Simulation summary

Calculations on a surface Al atom (bonded to 5 O, and to N of the adsorbate; 1.9 Å below the adsorbate-free surface's top heavy atom) beside reacted Al(NMe2)3 (turned into C6H19AlN3 (with H from the slab, on Al and O)) on amorphous Al2O3 with 7.2 OH groups/nm² (coverage 0.90 × 10¹⁴ cm⁻²) with r2SCAN ΔSCF on r2SCAN+rVV10 geometries (remark: its lab check passed, but had no case like this; one small patch, and a learned potential made the glass; the surface is metastable, as it has a lower form; other products may be lower) yield an Al 2p3/2 relative binding energy (substrate line set to zero) of 0.43 eV, an initial-state contribution to the substrate-referenced aluminum 2p3/2 binding-energy shift of 0.52 eV and a final-state component of the Al 2p3/2 CLS (referenced to the substrate line) of -0.09 eV.